Q: What does r²SCAN+rVV10 give for tetragonal Mg2Zn3SeS4 (space group I-4m2)?
A: The D_calc is 3.55 g/cc, the energy above the convex hull of competing phases is 53 meV atom⁻¹ and the atomisation energy per atom is 3.55 eV/atom.

Task: estimate the DFT-r2SCAN result for Tb2Co3Ge5 (space group Ibam).
Answer: ΔHf -0.55 eV/atom

Task: estimate the DFT-r2SCAN result for Fe3Co4Ga (space group P-4m2).
Answer: bulk modulus K 181 GPa

Task: estimate the DFT-r2SCAN result for the (102) surface of Zr5Cd3 (space group P4/mmm).
Answer: specific surface energy 1.64 J m-2

Q: What does time-dependent r²SCAN give for Ca2RuIrO6 (space group C2/m)?
A: The main EELS peak energy (TDDFT) is 36.8 eV.

Task: estimate the DFT-r2SCAN result for ζ-Ta4C3 (space group R-3m).
Answer: V/N 12.3 A^3/atom

Q: What does HSE06, with a core hole and no reference give for BiInO2 (space group P21/m) (element: O)?
A: The mean O 1s BE (HSE06 with a core hole) is 528.95 eV.

Q: What does r²SCAN+rVV10 give for orthorhombic Cu2ZnSiSe4?
A: The V/N is 20.8 A^3/atom.